First-principles data

According to HISS, CoPtCu6 [P-6m2] has a density of states within about 0.2 eV of the Fermi energy of 0.201 states/eV per atom, a spin polarization near the Fermi level of -3.72 % and a maximum atom-resolved spin moment of 2.006 μ_B.

At the TASK level, BaYTi2O6 [P4/mmm] shows a density of states within about 0.2 eV of the Fermi energy of 0.265 states/eV per atom.

According to LAK, W5V2 [I4/mmm] has a density of states within about 0.2 eV of the Fermi energy of 0.519 states/eV per atom.

According to r²SCAN, V3Re5 [P4/mmm] has a density of states within about 0.2 eV of the Fermi energy of 0.711 states/eV per atom.